Formula & Space group & Case & Theory & Remark & Result \\
\hline
rhombohedral LaAlO3 & R-3c & Ta on La's site & r²SCAN & the spin is unsure & local moment on the Ta atom (charge -1, in its PAW sphere) 0.73 μB \\
hydroxylated α-Al2O3(0001), with 15.3 bridging OH per nm² & - & reaction Ni(CO)4 → Ni(CO)3* + CO (neutral ligand's displacement), 1.37 nm² cell & rev-vdW-DF2//r²SCAN+rVV10 & not checked against measurements & activation barrier (from the adsorbed state) 1.04 eV; transition-state energy (relative to the separated reactants) 0.67 eV; reverse barrier (from the adsorbed products) 0.32 eV; overall barrier (largest rise from any state to a later one, desorption included) 1.04 eV \\
bulk InN (P63mc) in which sulfur occupies 6.25% of the nitrogen positions (impurity density 2.0×10²¹ cm⁻³) & - & without spin-orbit coupling, periodic arrangement of neutral dopant atoms, undoped bulk r2SCAN cell dimensions & TASK on r²SCAN geometries & not checked against measurements & dopant scattering potential for electrons (rms matrix element times cell volume, between states 0.55 Å⁻¹ apart and 1.44 eV from the band edge) 41 eV Å³ \\
amorphous In-Zn oxide (In:Zn = 1:2) & - & O atom (bonded to 2 In and 2 Zn; to 3 In and 2 Zn without the defect; 3.39 Å from the defect) at an O vacancy with two H 4.1 and 4.2 Å away (charge 0; as two H on metals; the missing O was bonded to 4 In; the metals nearest to the vacant site are In at 2.3 Å, In at 2.6 Å, In at 2.6 Å, In at 2.8 Å and Zn at 3.0 Å) & HSE06 on r²SCAN geometries & such values missed their lab check; a learned potential made the glass & quadrupole coupling C_Q of ¹⁷O 1.40 MHz \\
NH$_2$/NH-terminated a-Si$_3$N$_4$ after NH$_2$ → F exchange at 3.4 sites/nm² (rearranged structure) & - & periodic surface cell, 1.16 nm² in area & r²SCAN+rVV10 & a rebuilt layer, which a real surface needn't reach; one patch of a glass that a learned potential made; the starting surface has a lower form & shift of the vacuum level from the unmodified surface (against the potential deep in the slab) 1.06 eV \\
BiSbTe3 & P2/m & interstitial Cr, an ordered alloy & HSE & an unsure finite-size correction; a lower state may be missing; a charge may not be stable; this method missed its lab check on levels & zero phonon line (electron capture at charge +2) 0.33 eV; relaxation energy (electron capture at charge +2) 0.14 eV; mean phonon energy (electron capture at charge +2) 11 meV; lower bound on the Huang Rhys factor (electron capture at charge +2) 12.6; classical barrier to nonradiative capture (electron capture at charge +2) 0.06 eV \\
otherwise clean Si(001)-2×1, with its top three layers of Ge & - & reaction Cl* + H* → HCl(g) (recombinative desorption) at the two atoms of one dimer (Ge-Cl and Ge-H), slab model with a 2.36 nm² lateral cell & r²SCAN+rVV10 & this method missed its lab check on barriers & activation barrier 1.65 eV; reverse barrier (from the adsorbed products) 0.06 eV; overall barrier (largest rise from any state to a later one, desorption included) 1.91 eV \\
reaction NiCp(NO)* + H* → Ni(NO)* + CpH* on Al-terminated NiAl(100) & - & - & harmonic transition-state theory on r²SCAN+rVV10//rev-vdW-DF2 & the same calculation in rev-vdW-DF2 missed its lab check on barriers; an adsorbate's ring lies on the surface, and has nearly left its metal; only an estimate, as no saddle converged & log10 of the forward rate constant in s⁻¹ (200 °C, per site at unit coverages) -8.9; log10 of the forward rate constant in s⁻¹ (300 °C, per site at unit coverages) -5.0; log10 of the forward rate constant in s⁻¹ (400 °C, per site at unit coverages) -2.2 \\
zinc blende cadmium telluride & - & complex of P on the Te site and As on the Te site, charge +1, Cs symmetry, local vibrational mode: the highest of 4, mainly a stretch of As-P & HSE06 at r²SCAN's lattice & - & harmonic wavenumber (64-site cell, one k-point) 369 cm-1 \\
diffusion of the pair of substitutional Mo and a vacancy on Ni sites along the (110) twin boundary in MnP-type NiSi & - & - & RPBE & not checked against measurements & migration barrier (along [001]) 2.16 eV; migration barrier (along [1-10]) 2.16 eV; migration barrier in the easiest direction minus the bulk's 0.25 eV; migration barrier in the easiest direction minus the bulk's, plus the segregation energy -0.60 eV \\
interstitial H in amorphous In-Ge oxide (In:Ge = 5:1) & - & mean over sites, Fermi level at the conduction band minimum, against ½H2 & HSE06 (relaxed in HSE06) & a learned potential made the glass; not checked against measurements; some of its traps are shallow in r2SCAN, and may ionise in a larger cell & formation energy (charge -1) 0.71 eV \\
CH2CH2OH adsorbed on Rh(111) precovered with 9.9 F per nm² & - & 1.01 nm² cell & RPBE//rev-vdW-DF2 & the same calculation in rev-vdW-DF2 missed its lab check on clean surfaces & formation energy (against CH4(g), H2O(g) and H2(g)) 2.49 eV; change in adsorption energy from the clean surface (positive if weaker) -0.14 eV \\
molybdenum & Im-3m, #229 & random substitution of molybdenum by argon, mean over directions with stationary atoms, 6.0 defects for every 100 sites of the host lattice & PBEsol + Kubo-Greenwood & - & residual resistivity 48.6 μΩ cm; residual resistivity per defect concentration 8.1 μΩ cm per % of sites \\
InGaZnO4 & P2/m & Zn on Ga's site next to a vacancy of Ga, with its cations ordered, net spin 1 μB at charge -1 and 0 μB at charge -2 & HISS & one charge is never the lowest (negative U); the spin is unsure; the pair isn't bound at some charges; such barriers missed their lab check, and real ones can be far lower & classical capture barrier from the configuration-coordinate curves (electron capture at charge -1) 0.04 eV; Marcus capture barrier (electron capture at charge -1) 0.04 eV; Marcus capture barrier (hole capture at charge -2) 0.21 eV \\
breaking of the silicon-silicon bond in Si(SiH$_3$)(OH)$_2$-SiH$_3$ (a molecular model of silicon) by the F⁻ ion in water & - & 1 further explicit water, etchant at 1 mol/L, associative path & ωB97M-V/SMD//B3LYP-D4 & this method missed its lab check; with so few waters the separated reactants lie too high, so the etchant seems too reactive & Gibbs energy of the product complex relative to the separated reactants (25 °C) -118.7 kJ/mol \\
Ru(0001) covered by a quarter monolayer of hcp-hollow O in a (2×2) structure & - & band of the antisymmetric C-H stretch of CH3 bonded to C (mixed with the antisymmetric C-H stretch of CH2 bonded to C and Zn; the lower in wavenumber of 2 such; 3 modes per cell) at the reacting site after the step ZnEt2 → ZnEt* + Et*, computational cell 1.0 nm² in area & r²SCAN+rVV10 & not checked against measurements; the product may have lower forms & infrared intensity (per cell, field normal to the surface) 21 km/mol \\